Relaxed structures from a DFT study of these cases:
- Mo(CO)6 adsorbed on a full inhibitor layer of octylphosphonic acid (bound by OctPO3H2 + OH* → PC8H18O3* + H2O; 4.1 per nm²) on amorphous SiO2 with 4.1 OH per nm²
- the reaction [C8H18O3P]* + Mo(CO)6 → [C8H18O3P]Mo(CO)5* + CO at a full inhibitor layer of octylphosphonic acid (bound by OctPO3H2 + OH* → PC8H18O3* + H2O; 4.1 per nm²) on amorphous SiO2 with 4.1 OH per nm²
- the reaction Mo(CO)6 → Mo(CO)5* + CO at a full inhibitor layer of octylphosphonic acid (bound by OctPO3H2 + OH* → PC8H18O3* + H2O; 4.1 per nm²) on amorphous SiO2 with 4.1 OH per nm²
- Mo(CO)6 adsorbed on a full inhibitor layer of octylphosphonic acid (bound by OctPO3H2 + OH* → PC8H18O3* + H2O; 4.1 per nm²), less one molecule per cell, on amorphous SiO2 with 4.1 OH per nm²
- the reaction [C8H18O3P]* + Mo(CO)6 → [C8H18O3P]Mo(CO)5* + CO at a full inhibitor layer of octylphosphonic acid (bound by OctPO3H2 + OH* → PC8H18O3* + H2O; 4.1 per nm²), less one molecule per cell, on amorphous SiO2 with 4.1 OH per nm²
- the reaction Mo(CO)6 → Mo(CO)5* + CO at a full inhibitor layer of octylphosphonic acid (bound by OctPO3H2 + OH* → PC8H18O3* + H2O; 4.1 per nm²), less one molecule per cell, on amorphous SiO2 with 4.1 OH per nm²

They can include metastable forms and reference structures, such as a clean host or a free molecule. Learned potentials proposed many of the starting structures, and made any amorphous part.

A slab (C48H114O72P6Si29), relaxed in r2SCAN+rVV10 with the first 34 atoms held:
269
Lattice="12.0481 0 0 -0.1842 12.0409 0 0 0 35" pbc="T T F"
H 6.495 8.504 6
H 1.397 2.37 6.221
H 5.891 4.253 6.189
H 11.44 11.547 6.236
O 0.269 11.591 6.618
O 0.771 2.226 6.933
O 8.161 3.645 7.092
H 10.633 4.226 7.212
Si 6.606 3.958 7.436
Si 6.571 8.685 7.449
Si 0.771 0.764 7.654
O 7.192 10.182 7.743
H 2.94 4.14 7.884
Si 9.444 3.98 8.027
O 5.941 2.668 8.147
O 7.549 7.546 8.092
O 5.076 8.57 8.086
O 2.237 0.405 8.21
O 6.488 5.182 8.481
O 9.145 0.083 8.704
O 11.695 0.874 8.784
O 9.067 5.368 8.81
O 3.884 10.753 8.875
O 9.703 2.679 8.951
Si 7.654 6.183 8.968
Si 7.948 10.878 9.001
Si 3.326 0.06 9.346
Si 10.2 1.178 9.301
Si 4.285 9.267 9.312
O 8.806 9.659 9.647
O 2.968 8.441 9.835
O 6.863 11.426 10.101
O 5.329 9.28 10.562
O 2.308 11.819 10.685
Si 2.989 4.295 9.331
O 2.928 5.885 9.492
O 4.47 1.172 9.667
Si 5.36 2.531 9.686
O 4.373 3.765 9.976
O 1.788 3.554 10.133
O 7.346 6.427 10.546
Si 2.824 7.031 10.596
O 10.284 1.07 10.906
O 6.471 2.652 10.903
Si 9.217 9.472 11.204
O 1.392 6.861 11.339
O 10.72 9.976 11.427
O 11.703 3.235 11.524
O 4.137 7.016 11.563
O 9.004 3.169 11.745
Si 1.272 3.313 11.653
O 8.998 7.978 11.739
Si 7.112 11.463 11.69
Si 10.412 2.354 11.896
Si 4.951 8.393 11.904
Si 7.664 7.08 11.994
Si 1.992 0.309 12.122
Si 7.579 2.462 12.089
O 8.257 10.421 12.082
O 7.824 0.864 12.154
O 1.958 1.939 12.221
O 0.291 11.861 12.294
O 6.395 7.993 12.505
O 1.619 4.6 12.594
O 5.822 11.08 12.589
Si 11.455 10.593 12.719
Si 1.109 6.138 12.776
O 3.898 9.206 12.841
O 7.953 6.062 13.202
O 0.336 9.381 13.232
O 11.617 6.176 13.325
O 2.696 11.602 13.262
O 10.641 1.83 13.396
O 7.337 2.819 13.689
O 1.868 7.16 13.806
O 10.398 11.195 13.813
Si 3.286 10.242 13.928
Si 5.876 11.173 14.211
Si 10.373 0.643 14.439
Si 1.093 8.496 14.358
O 6.267 0.666 14.519
O 4.055 4.857 14.479
O 7.127 10.231 14.703
H 3.13 4.673 14.802
Si 7.938 6.358 14.838
Si 11.064 6.664 14.796
O 9.528 7.038 14.806
Si 7.453 1.686 14.864
O 6.301 5.717 14.91
O 2.24 9.489 14.917
O 4.522 10.656 14.879
O 8.863 0.884 14.988
O -0.074 7.929 15.326
O 7.298 7.827 15.446
O 1.657 4.519 15.496
O 11.489 0.844 15.611
P 4.986 5.393 15.611
H 4.437 7.715 15.659
H 9.778 9.476 15.662
O 11.358 5.481 15.899
P 7.452 9.278 15.892
O 8.43 5.259 16.005
H 3.156 6.696 16.283
C 4.237 6.867 16.321
O 7.048 2.147 16.387
P 0.559 4.693 16.47
C 9.062 9.681 16.456
H 9.059 10.764 16.615
O 5.15 4.368 16.723
H 4.678 2.87 16.831
H 2.136 0.137 17.018
P 11.842 0.163 17.007
O 4.636 1.879 17.024
H 10.929 3.392 16.978
O 11.954 3.369 16.955
O 6.408 9.492 17.001
O 11.621 10.735 16.99
O 9.459 3.294 17.137
H 6.184 10.492 17.158
O 5.972 11.903 17.154
P 6.061 1.332 17.348
H 1.568 1.786 17.296
P 8.669 4.554 17.362
H 6.438 4.371 17.461
C 1.399 0.743 17.555
H 3.817 9.133 17.618
H 10.298 1.591 17.685
H 1.496 6.509 17.722
H 10.483 8.747 17.725
C 4.694 7.165 17.751
H 5.768 7.366 17.752
H 8.895 7.988 17.799
C 9.413 8.95 17.759
O 10.732 0.769 17.978
O 7.283 4.388 18.048
C 1.1 5.519 17.967
H 10.338 6.115 18.139
H 3.069 4.629 18.151
H 4.552 6.273 18.366
C 3.947 8.349 18.371
C 9.504 5.572 18.585
H 0.225 5.675 18.603
H 2.935 8.027 18.647
C 2.133 4.664 18.716
H 1.769 3.632 18.778
H 9.513 10.774 18.845
H 8.182 0.392 18.934
H 8.782 6.31 18.943
C 6.474 1.703 19.04
H 8.578 2.094 18.966
C 9.075 9.783 18.992
C 1.508 0.497 19.069
H 7.99 9.918 19.06
H 3.372 11.885 19.096
H 6.235 2.737 19.288
H 5.476 9.58 19.25
H 0.925 11.544 19.302
C 7.914 1.345 19.397
H 3.357 1.56 19.38
H 10.733 3.993 19.407
C 2.928 0.58 19.615
H 5.777 1.06 19.587
H 0.865 1.213 19.596
C 4.646 8.954 19.593
H 11.419 8.199 19.694
C 9.957 4.686 19.754
H 11.575 9.93 19.811
H 9.118 4.062 20.081
C 2.372 5.179 20.129
H 2.648 6.239 20.092
H 5.876 7.251 20.079
H 3.95 9.628 20.108
C 11.129 9.06 20.308
C 9.611 9.218 20.305
H 4.428 4.631 20.491
H 9.132 8.259 20.54
H 11.298 6.13 20.633
C 5.207 7.95 20.595
H 9.995 0.152 20.696
H 1.425 5.132 20.682
H 3.28 3.33 20.76
C 8.151 1.248 20.898
H 10.206 1.876 20.857
C 3.434 4.407 20.902
C 10.472 5.479 20.946
H 4.401 7.338 21.02
H 1.669 9.273 20.959
C 2.977 0.329 21.12
H 9.323 9.901 21.115
H 4.812 11.621 21.146
C 9.62 1.03 21.236
H 1.298 7.584 21.205
H 7.55 0.429 21.311
H 9.684 6.148 21.311
H 6.712 9.322 21.285
H 2.303 11.412 21.342
H 7.794 2.163 21.391
H 4.862 1.286 21.53
H 2.382 1.092 21.64
C 1.172 8.578 21.648
C 4.388 0.311 21.696
H 11.692 3.876 21.701
C 5.986 8.621 21.72
C 11.733 8.908 21.697
H 7.381 7.013 21.98
C 10.939 4.579 22.081
H 11.203 8.128 22.257
H 5.308 9.23 22.332
H 11.581 9.838 22.261
H 10.099 3.961 22.424
C 3.403 4.716 22.395
H 3.495 5.798 22.544
H 11.64 12 22.514
C 6.725 7.629 22.609
C 9.88 0.861 22.726
H 11.858 1.697 22.701
H 2.415 4.441 22.788
H 4.45 2.921 22.904
H 5.465 4.352 22.908
H 0.348 5.921 22.911
H 2.92 8.389 22.933
C 1.855 8.627 23.007
C 11.362 0.788 23.065
H 6 6.939 23.055
H 9.189 11.996 23.087
C 4.472 3.978 23.192
H 6.295 11.333 23.183
C 4.257 12.02 23.181
H 9.427 1.697 23.276
C 11.521 5.353 23.254
H 8.289 8.977 23.267
H 3.805 11.034 23.348
H 1.769 9.623 23.449
H 6.296 0.981 23.607
H 10.789 6.097 23.59
H 3.821 0.692 23.738
H 1.402 7.919 23.706
C 7.545 8.302 23.701
C 5.669 12.03 23.753
H 0.491 3.635 24.039
H 8.078 7.573 24.317
C 11.927 4.461 24.421
H 6.907 8.894 24.362
H 1.384 11.803 24.371
H 1.57 1.514 24.525
C 11.639 0.629 24.553
C 4.293 4.077 24.705
H 11.029 3.997 24.849
H 3.768 6.192 24.799
C 1.078 0.6 24.871
H 10.979 11.752 24.914
H 3.295 3.701 24.963
H 11.16 1.452 25.094
H 1.582 5.583 25.083
H 5.476 5.858 25.082
H 5.006 3.408 25.196
C 5.705 11.659 25.229
C 4.463 5.486 25.261
H 5.289 10.661 25.389
C 0.654 5.19 25.514
H 11.707 7.126 25.458
H 6.724 11.662 25.621
H 5.298 0.318 25.824
H 1.265 0.507 25.943
C 11.929 6.328 26.169
H 0.958 4.468 26.279
H 4.287 5.511 26.338
H 10.979 5.975 26.578
H 0.452 6.77 26.987

A slab (C54H114MoO78P6Si29), relaxed in r2SCAN+rVV10 with the first 34 atoms held:
282
Lattice="12.0481 0 0 -0.1842 12.0409 0 0 0 37.5" pbc="T T F"
H 6.495 8.504 6
H 1.397 2.37 6.221
H 5.891 4.253 6.189
H 11.44 11.547 6.236
O 0.269 11.591 6.618
O 0.771 2.226 6.933
O 8.161 3.645 7.092
H 10.633 4.226 7.212
Si 6.606 3.958 7.436
Si 6.571 8.685 7.449
Si 0.771 0.764 7.654
O 7.192 10.182 7.743
H 2.94 4.14 7.884
Si 9.444 3.98 8.027
O 5.941 2.668 8.148
O 7.549 7.546 8.092
O 5.076 8.57 8.086
O 2.237 0.405 8.21
O 6.488 5.182 8.481
O 9.145 0.083 8.704
O 11.695 0.874 8.784
O 9.067 5.368 8.81
O 3.884 10.753 8.875
O 9.703 2.679 8.951
Si 7.654 6.183 8.968
Si 7.948 10.878 9.001
Si 3.326 0.06 9.347
Si 10.2 1.178 9.301
Si 4.285 9.267 9.312
O 8.806 9.659 9.647
O 2.968 8.441 9.835
O 6.863 11.426 10.101
O 5.329 9.28 10.562
O 2.308 11.819 10.685
Si 2.983 4.301 9.33
O 2.903 5.892 9.51
O 4.461 1.182 9.665
Si 5.352 2.541 9.678
O 4.375 3.786 9.966
O 1.8 3.545 10.134
O 7.372 6.423 10.553
Si 2.774 7.038 10.611
O 10.29 1.08 10.905
O 6.472 2.683 10.869
Si 9.243 9.504 11.201
O 1.353 6.821 11.376
O 11.705 3.258 11.473
O 10.738 10.024 11.451
Si 1.27 3.3 11.649
O 4.114 7.019 11.579
O 9.003 3.193 11.718
O 9.026 8.007 11.725
Si 7.126 11.485 11.692
Si 10.414 2.384 11.875
Si 4.97 8.405 11.901
Si 7.713 7.088 11.995
Si 2.029 0.298 12.14
O 7.809 0.902 12.131
Si 7.57 2.5 12.06
O 8.283 10.453 12.073
O 1.95 1.926 12.218
O 0.36 11.804 12.387
O 6.402 7.964 12.485
O 1.628 4.568 12.612
O 5.868 11.069 12.619
Si 1.097 6.093 12.84
O 3.913 9.195 12.834
Si 11.421 10.613 12.793
H 4.292 5.863 12.937
O 8.057 6.121 13.223
O 2.806 11.621 13.244
O 10.681 1.893 13.37
O 0.167 9.337 13.383
O 7.265 2.91 13.627
O 4.22 5.182 13.636
O 11.703 5.989 13.596
O 1.877 7.188 13.774
O 10.368 11.295 13.834
Si 3.347 10.249 13.928
Si 5.943 11.235 14.242
Si 1.081 8.478 14.406
O 6.201 0.76 14.472
Si 10.346 0.754 14.455
O 7.307 10.473 14.75
Si 7.383 1.793 14.824
O 6.298 5.985 14.807
O 8.809 1.037 14.883
Si 7.979 6.49 14.86
O 9.624 6.923 14.907
O 2.24 9.517 14.864
O 4.612 10.602 14.871
P 4.877 5.5 15.025
Si 11.149 6.523 15.071
H 3.957 7.659 15.157
O 7.449 8.049 15.272
H 1.897 0.031 15.458
O 0.047 7.822 15.467
H 10.026 9.338 15.476
O 11.383 0.998 15.654
O 4.805 4.223 15.821
P 7.725 9.44 15.848
C 4.017 6.826 15.862
H 2.994 6.49 16.053
H 4.549 2.73 16.338
O 11.303 5.457 16.293
O 8.174 5.552 16.258
C 9.409 9.659 16.314
H 2.225 1.478 16.404
O 7.018 2.267 16.353
C 1.855 0.452 16.466
H 9.574 10.726 16.45
O 4.597 1.843 16.783
P 0.141 0.465 16.945
H 5.679 4.42 16.885
H 5.754 7.501 16.927
H 4.123 9.323 16.912
H 3.478 11.488 16.942
O 6.776 9.642 17.032
C 4.708 7.293 17.147
O 6.021 11.985 17.1
O 0.905 3.776 17.193
H 6.468 10.622 17.186
P 6.009 1.409 17.286
H 1.234 6.899 17.396
O 11.53 11.191 17.395
C 2.513 11.64 17.427
H 2.046 10.655 17.52
O 9.089 0.603 17.573
P 0.01 4.9 17.603
H 9.514 7.897 17.597
C 9.818 8.948 17.625
H 10.908 8.965 17.631
H 0.35 2.502 17.669
O 6.262 4.633 17.731
P 7.708 5.131 17.675
C 4.082 8.571 17.699
H 4.702 6.493 17.887
H 3.015 8.417 17.903
O 11.988 1.606 17.981
O 8.625 3.992 18.122
H 9.656 4.217 18.275
C 0.966 6.284 18.258
C 9.162 1.336 18.427
H 7.542 7.409 18.405
O 10.957 4.508 18.607
H 3.059 1.271 18.745
H 3.044 6.517 18.733
C 2.952 0.186 18.82
H 2.522 4.858 18.783
H 8.203 9.699 18.846
H 9.641 10.704 18.796
C 7.808 6.454 18.861
H 0.295 6.902 18.864
C 9.296 9.673 18.864
H 4.907 10.188 18.856
C 6.188 1.871 19.018
H 5.796 8.705 19.011
C 4.78 9.108 18.958
H 6.95 2.644 19.107
C 2.229 5.876 19.052
H 8.864 6.514 19.142
H 3.743 11.855 19.153
H 5.233 2.336 19.286
H 5.769 11.849 19.658
H 1.039 0.437 19.802
H 7.559 0.44 19.869
H 1.477 10.851 19.865
C 1.771 11.903 19.932
C 6.501 0.7 19.964
H 5.957 6.632 19.964
C 6.937 6.169 20.107
H 6.746 5.1 20.21
H 11.81 8.527 20.217
C 9.726 9.131 20.219
H 11.562 10.263 20.244
O 2.025 2.893 20.289
H 9.485 8.072 20.311
C 4.087 8.828 20.28
H 3.091 9.288 20.287
H 3.927 7.754 20.389
C 0.942 3.179 20.521
C 2.08 6.01 20.56
C 11.179 9.321 20.638
C 10.767 1.529 20.66
O 10.611 0.399 20.799
H 1.941 7.065 20.813
Mo 10.998 3.538 20.861
H 3.572 4.491 20.93
H 1.155 5.521 20.857
H 9.103 9.639 20.967
C 9.007 3.588 21.135
H 3.229 1.015 21.224
C 2.578 0.138 21.303
H 7.713 7.769 21.32
C 6.201 1.028 21.434
O 7.895 3.509 21.411
C 3.216 5.416 21.393
H 4.082 6.086 21.413
H 8.621 6.285 21.419
C 7.601 6.684 21.376
H 5.9 8.88 21.436
H 5.06 10.41 21.367
C 4.899 9.33 21.467
H 6.1 2.107 21.565
H 3.061 11.345 21.555
H 5.235 0.602 21.719
C 11.131 5.372 21.741
H 8.259 0.846 22.029
C 11.279 9.297 22.164
H 0.938 8.018 22.312
H 1.328 9.721 22.297
C 7.276 0.514 22.382
H 1.136 1.349 22.35
H 7.119 11.457 22.35
C 1.622 0.374 22.467
O 11.169 6.231 22.504
H 0.626 11.681 22.462
H 10.58 8.553 22.558
H 10.933 10.265 22.552
C 11.095 3.047 22.732
H 6.71 5.251 22.712
C 6.89 6.33 22.669
H 5.905 6.809 22.696
C 0.619 8.99 22.697
H 1.838 4.543 22.795
C 2.77 5.123 22.824
C 4.261 9.048 22.82
H 3.261 9.487 22.841
H 4.109 7.968 22.939
H 4.018 3.403 23.145
H 2.515 6.064 23.33
C 3.792 4.353 23.65
H 4.735 4.908 23.688
C 2.346 0.334 23.809
H 3.204 1.017 23.767
C 7.086 0.983 23.816
H 7.116 2.081 23.839
H 7.917 7.838 23.797
O 11.107 2.804 23.861
H 8.676 6.263 23.867
C 7.701 6.766 23.884
H 5.171 10.682 23.905
H 6.09 9.18 23.983
C 5.079 9.596 23.979
H 2.583 11.373 23.955
H 6.086 0.704 24.171
C 0.678 8.966 24.216
H 9.138 0.682 24.381
H 0.016 8.191 24.611
H 1.687 8.76 24.582
H 0.359 9.921 24.639
C 8.14 0.425 24.761
H 7.901 11.369 24.759
H 1.092 1.718 24.911
H 4.621 9.367 24.943
H 0.587 0.045 25.046
C 1.462 0.697 24.993
H 2.343 3.576 25.03
C 3.318 4.073 25.07
C 7.009 6.473 25.208
H 6.029 6.968 25.225
H 6.809 5.397 25.265
H 4.452 2.251 25.384
H 3.152 5.026 25.585
H 8.645 8.782 25.706
H 2.004 0.608 25.938
C 4.295 3.219 25.866
H 5.271 3.706 25.944
C 8.005 0.934 26.19
H 8.043 2.029 26.185
H 8.782 6.385 26.422
C 7.814 6.899 26.434
C 8.038 8.405 26.532
H 7.087 8.945 26.517
H 7.015 0.664 26.577
H 10.08 0.68 26.755
H 3.935 3.033 26.879
C 9.089 0.385 27.108
H 8.874 11.334 27.136
H 7.297 6.555 27.334
H 8.554 8.665 27.457
H 8.977 0.749 28.131

A slab (C53H114MoO77P6Si29), relaxed in r2SCAN+rVV10 with the first 34 atoms held:
280
Lattice="12.0481 0 0 -0.1842 12.0409 0 0 0 37.5" pbc="T T F"
H 6.495 8.504 6
H 1.397 2.37 6.221
H 5.891 4.253 6.189
H 11.44 11.547 6.236
O 0.269 11.591 6.618
O 0.771 2.226 6.933
O 8.161 3.645 7.092
H 10.633 4.226 7.212
Si 6.606 3.958 7.436
Si 6.571 8.685 7.449
Si 0.771 0.764 7.654
O 7.192 10.182 7.743
H 2.94 4.14 7.884
Si 9.444 3.98 8.027
O 5.941 2.668 8.148
O 7.549 7.546 8.092
O 5.076 8.57 8.086
O 2.237 0.405 8.21
O 6.488 5.182 8.481
O 9.145 0.083 8.704
O 11.695 0.874 8.784
O 9.067 5.368 8.81
O 3.884 10.753 8.875
O 9.703 2.679 8.951
Si 7.654 6.183 8.968
Si 7.948 10.878 9.001
Si 3.326 0.06 9.347
Si 10.2 1.178 9.301
Si 4.285 9.267 9.312
O 8.806 9.659 9.647
O 2.968 8.441 9.835
O 6.863 11.426 10.101
O 5.329 9.28 10.562
O 2.308 11.819 10.685
Si 2.984 4.303 9.332
O 2.91 5.894 9.516
O 4.462 1.181 9.665
Si 5.354 2.539 9.681
O 4.375 3.783 9.968
O 1.796 3.558 10.139
O 7.364 6.427 10.548
Si 2.776 7.041 10.616
O 10.289 1.076 10.904
O 6.467 2.675 10.883
Si 9.238 9.502 11.202
O 1.355 6.827 11.381
O 10.733 10.025 11.442
O 11.706 3.247 11.485
O 4.111 7.025 11.591
O 9.003 3.194 11.698
Si 1.27 3.306 11.654
O 9.025 8.003 11.725
Si 7.123 11.484 11.693
Si 10.408 2.378 11.873
Si 4.97 8.41 11.906
Si 7.709 7.087 11.989
Si 2.023 0.309 12.134
O 7.821 0.896 12.133
Si 7.58 2.494 12.064
O 8.273 10.445 12.076
O 1.964 1.937 12.217
O 0.341 11.84 12.353
O 6.404 7.967 12.486
O 1.613 4.574 12.622
O 5.856 11.088 12.616
Si 1.092 6.102 12.845
O 3.922 9.206 12.846
Si 11.438 10.621 12.767
H 4.288 5.826 12.954
O 8.045 6.099 13.202
O 2.778 11.621 13.247
O 0.237 9.362 13.318
O 10.637 1.884 13.372
O 7.32 2.889 13.644
O 4.211 5.133 13.639
O 11.693 6.019 13.594
O 1.878 7.187 13.787
O 10.396 11.275 13.836
Si 3.342 10.261 13.934
Si 5.934 11.24 14.243
Si 1.092 8.498 14.385
Si 10.362 0.733 14.459
O 6.22 0.76 14.488
O 7.269 10.422 14.729
Si 7.426 1.766 14.836
O 6.287 5.948 14.796
Si 7.97 6.459 14.836
O 8.831 0.968 14.934
O 9.599 6.954 14.88
O 2.25 9.517 14.879
O 4.593 10.639 14.88
P 4.877 5.436 15.029
Si 11.128 6.583 15.053
H 3.946 7.587 15.184
O 7.423 8.002 15.279
O 0.013 7.896 15.43
H 9.987 9.444 15.491
H 1.665 12.002 15.539
O 11.427 1.009 15.624
O 4.833 4.146 15.807
P 7.674 9.401 15.841
C 4.008 6.747 15.881
H 2.986 6.406 16.067
O 8.205 5.454 16.175
O 11.293 5.565 16.31
C 9.34 9.697 16.329
O 7.088 2.257 16.361
C 1.823 0.399 16.54
H 2.246 1.405 16.461
H 4.615 2.645 16.463
H 9.425 10.776 16.493
H 5.728 4.334 16.854
H 4.191 9.249 16.922
P 0.096 0.525 16.984
O 4.705 1.797 16.965
H 5.75 7.38 16.971
O 6.7 9.576 17.009
H 3.413 11.387 17.025
O 6.192 11.963 17.1
C 4.694 7.201 17.174
H 6.468 10.569 17.203
P 6.163 1.376 17.344
O 0.868 3.919 17.263
H 1.239 7.047 17.434
O 11.391 11.31 17.489
C 2.45 11.567 17.507
H 0.345 2.627 17.622
P 7.777 5.019 17.603
P -0.018 5.06 17.645
H 9.561 7.922 17.576
C 9.777 8.994 17.629
H 1.956 10.595 17.601
O 6.33 4.53 17.694
C 4.098 8.502 17.709
H 10.86 9.102 17.669
O 11.969 1.734 17.933
H 4.651 6.401 17.913
H 3.02 8.391 17.875
O 8.718 3.879 18.011
H 9.7 4.208 18.229
C 0.959 6.43 18.293
H 7.636 7.297 18.323
O 10.909 4.742 18.65
H 2.549 5.005 18.654
H 3.09 1.183 18.817
C 7.891 6.343 18.788
H 3.008 6.678 18.849
H 8.07 9.517 18.839
H 9.347 10.719 18.792
C 2.905 0.108 18.897
H 0.311 7.055 18.916
C 9.155 9.646 18.861
H 4.929 10.102 18.881
C 4.771 9.026 18.99
C 6.496 1.782 19.058
H 7.409 2.378 19.098
C 2.218 5.967 19.057
H 8.94 6.396 19.095
H 5.776 8.599 19.075
H 3.663 11.713 19.247
H 5.678 2.42 19.405
O 9.699 0.924 19.57
H 7.34 12.016 19.615
H 5.957 6.354 19.742
H 0.972 0.443 19.83
H 5.607 11.904 19.781
C 6.641 0.529 19.936
C 10.125 1.923 19.929
C 6.981 6.074 20.001
H 1.38 10.851 19.975
C 1.694 11.899 19.999
H 11.807 8.977 20.145
O 1.762 2.807 20.188
H 6.947 5.005 20.223
C 9.645 9.145 20.21
H 3.01 9.179 20.234
H 9.58 8.054 20.257
C 4.036 8.792 20.303
C 0.682 3.112 20.401
H 11.222 10.6 20.446
H 3.947 7.721 20.503
C 2.076 5.872 20.567
H 3.487 4.257 20.681
C 11.034 9.547 20.678
Mo 10.79 3.638 20.814
H 1.165 5.331 20.811
H 1.94 6.875 20.988
H 7.476 7.899 21.026
H 8.937 9.51 20.964
C 3.255 5.173 21.235
H 4.156 5.791 21.168
C 7.446 6.827 21.237
H 3.191 1.019 21.258
H 4.819 10.532 21.297
C 2.492 0.179 21.366
C 6.756 0.896 21.419
H 7.147 1.91 21.511
C 8.932 3.923 21.544
H 8.483 6.541 21.454
H 5.793 9.101 21.506
C 4.755 9.452 21.474
H 2.925 11.37 21.671
H 8.476 12.006 21.786
H 5.756 0.928 21.869
C 11.257 5.248 21.98
O 7.995 3.919 22.216
C 11.138 9.297 22.185
H 7.109 10.977 22.172
C 7.473 12.01 22.231
H 0.931 8.207 22.257
H 1.166 1.539 22.383
H 5.639 7.092 22.375
H 10.55 8.408 22.444
H 1.123 9.942 22.374
H 0.434 11.924 22.426
C 1.517 0.509 22.492
C 10.833 2.64 22.474
H 6.342 5.502 22.505
C 6.591 6.562 22.463
H 3.887 2.863 22.741
C 2.997 4.819 22.698
C 0.501 9.108 22.71
H 10.657 10.13 22.713
H 1.988 4.397 22.799
O 11.432 6.044 22.788
C 4.097 9.215 22.826
H 3.059 9.55 22.78
H 5.024 4.16 23.023
H 4.046 8.139 23.033
C 4.007 3.825 23.258
H 3 5.734 23.305
O 10.782 2.071 23.478
C 7.75 0.403 23.687
H 8.034 1.461 23.727
H 7.556 8.011 23.733
H 8.226 6.394 23.84
C 7.281 6.95 23.762
H 4.806 11.017 23.783
C 2.154 0.348 23.867
H 3.09 0.917 23.89
H 5.859 9.624 24.031
C 4.814 9.938 23.956
H 2.253 11.341 24.009
H 6.757 0.343 24.148
H 9.56 11.759 24.104
C 0.55 8.991 24.226
H 8.314 10.57 24.459
C 8.553 11.641 24.522
H -0.057 8.149 24.566
H 1.569 8.836 24.59
H 0.159 9.895 24.7
H 4.929 1.71 24.849
C 3.893 3.615 24.762
H 1.005 1.851 24.933
H 6.037 5.625 24.89
H 4.338 9.755 24.922
H 0.309 0.244 24.991
C 1.254 0.791 25.01
H 2.905 3.208 25
C 6.419 6.648 24.983
H 5.54 7.305 24.977
H 5.974 3.102 25.097
C 4.979 2.7 25.309
H 3.947 4.589 25.261
H 8.509 8.407 25.825
C 8.745 0.037 25.982
H 1.725 0.622 25.98
H 8.891 1.123 26.021
C 7.15 6.785 26.315
H 4.893 2.568 26.389
H 7.956 6.044 26.356
H 10.63 11.638 26.446
H 7.572 11.888 26.416
H 6.956 8.945 26.464
C 7.728 8.174 26.551
H 9.527 10.305 26.777
C 9.633 11.39 26.815
H 6.46 6.532 27.126
H 8.171 8.257 27.545
H 9.584 11.694 27.863
